Q: What does HSE06 hybrid DFT give for Mg2Mn3O7 (P-1)?
A: The calculated minimum direct band gap is 2.35 eV.

Task: estimate the HSE06 hybrid DFT result for SrGd2O4 (Fd-3m).
Answer: calculated minimum direct band gap 5.14 eV

Q: What does HSE06 hybrid DFT give for La2GeAt2 (P-3m1)?
A: The calculated minimum direct band gap is 0.74 eV, the calculated band gap including spin-orbit coupling is 0.33 eV and the calculated lowest direct bandgap including spin-orbit interaction is 0.66 eV.

Task: estimate the HSE06 hybrid DFT result for Na2Ti3O7-type Li2Ti3O7.
Answer: calculated minimum direct band gap 4.85 eV and calculated band gap including spin-orbit coupling 4.80 eV

Task: estimate the HSE06 hybrid DFT result for NiP2O7 (P21).
Answer: calculated minimum direct band gap 2.06 eV and calculated band gap including spin-orbit coupling 2.02 eV

Task: estimate the HSE06 hybrid DFT result for LiCdSBr (P3m1).
Answer: calculated minimum direct band gap 2.96 eV and calculated band gap including spin-orbit coupling 2.94 eV

Q: What does HSE06 hybrid DFT give for AgPbSF (P4/nmm)?
A: The calculated minimum direct band gap is 2.63 eV, the calculated band gap including spin-orbit coupling is 2.00 eV and the calculated lowest direct bandgap including spin-orbit interaction is 2.42 eV.

Q: What does HSE06 hybrid DFT give for Li3CoFeO5 (C2/m)?
A: The calculated minimum direct band gap is 1.75 eV.

Task: estimate the HSE06 hybrid DFT result for C2H3N3OS (P-1).
Answer: calculated minimum direct band gap 4.45 eV and calculated band gap including spin-orbit coupling 4.45 eV

Task: estimate the HSE06 hybrid DFT result for Rb2ZnGeSe4 (I-42m).
Answer: calculated minimum direct band gap 3.04 eV, calculated band gap including spin-orbit coupling 2.52 eV and calculated lowest direct bandgap including spin-orbit interaction 3.03 eV

Task: estimate the HSE06 hybrid DFT result for BaCaZrSnO6 (F-43m).
Answer: calculated minimum direct band gap 5.65 eV, calculated band gap including spin-orbit coupling 5.64 eV and calculated lowest direct bandgap including spin-orbit interaction 5.64 eV

Q: What does r2SCAN meta-GGA give for Ca4PNBr2 (P2/m)?
A: The calculated minimum direct band gap is 1.70 eV.

Q: What does HSE06 hybrid DFT give for C13H9N3O4Se (P-1)?
A: The calculated minimum direct band gap is 3.11 eV and the calculated band gap including spin-orbit coupling is 3.08 eV.

Task: estimate the r2SCAN+rVV10 result for Ta3S8Br6 (P-1).
Answer: calculated minimum direct band gap 0.29 eV and calculated band gap including spin-orbit coupling 0.08 eV

Task: estimate the HSE06 hybrid DFT result for C6H6AgN3O4 (P21/c).
Answer: calculated minimum direct band gap 4.88 eV and calculated band gap including spin-orbit coupling 4.85 eV

Q: What does r2SCAN meta-GGA give for K2Pt(PO4)2 (P-3)?
A: The calculated minimum direct band gap is 2.76 eV and the calculated band gap including spin-orbit coupling is 2.73 eV.